DFT results

We ran r2SCAN+rVV10 + harmonic transition-state theory on rescaled r2SCAN geometries and vibrations on $\mathrm{Ar_{i}}$ diffusion in WN (#221) (in its equilibrium configuration Ar kicks out a host N atom and occupies its site) (remark: not checked against measurements; the lowest interstitial has a host atom off its site, which may take a high barrier to reach; in the undisturbed crystal it would dissolve less, bind to vacancies much more strongly and perhaps move faster; the small cell strains the interstitial, raising its energy; one saddle of the network is mostly a move of host atoms, with an assumed prefactor; a lower path may have been missed; most of the impurity would be trapped at vacancies, so a measured diffusivity would be lower; reaching this path from the most stable site may cost more) and found that its log10 of the diffusivity in m²/s (100 °C) is -58.7, its log10 of the diffusivity in m²/s (400 °C) is -36.0, its log10 of the diffusivity in m²/s (800 °C) is -25.4, its activation energy of diffusion (Arrhenius slope at 400 °C) is 3.77 eV and its log10 of the diffusion prefactor D0 in m²/s (400 °C) is -7.7. When H migration by the interstitial mechanism in Ta4N3 (I4/mmm) (no tunneling, in the slowest direction, along [001]) is calculated with r2SCAN + harmonic transition-state theory (remark: not checked against measurements), the log10 of the diffusivity in m²/s (100 °C) is -50.1, the log10 of the diffusivity in m²/s (400 °C) is -30.2, the log10 of the diffusivity in m²/s (800 °C) is -21.0, the activation energy of diffusion (Arrhenius slope at 400 °C) is 3.30 eV and the log10 of the diffusion prefactor D0 in m²/s (400 °C) is -5.5. We ran r2SCAN + harmonic transition-state theory on one additional C atom incorporated in an amorphous Al$_{60}$Ti$_{40}$ matrix (average over simulation cells, without tunneling correction) (remark: not checked against measurements; for H in metallic glasses such barriers are mostly above the measured ones; a learned potential made the glass; may be off by several orders of magnitude) and found that its log10 of the diffusivity in m²/s (25 °C) is -40.4, its log10 of the diffusivity in m²/s (100 °C) is -33.6 and its log10 of the diffusivity in m²/s (400 °C) is -21.5. We ran r2SCAN+rVV10 + harmonic transition-state theory on rescaled r2SCAN geometries and vibrations on $\mathrm{Br_{i}}$ diffusion in Ti$_5$Si$_3$ (#193) (along the [001] axis of maximum diffusivity) (remark: not checked against measurements; one saddle of the network is mostly a move of host atoms, with an assumed prefactor) and found that its log10 of the diffusivity in m²/s (100 °C) is -45.2, its log10 of the diffusivity in m²/s (400 °C) is -28.0, its log10 of the diffusivity in m²/s (800 °C) is -20.0, its activation energy of diffusion (Arrhenius slope at 400 °C) is 2.86 eV and its log10 of the diffusion prefactor D0 in m²/s (400 °C) is -6.6.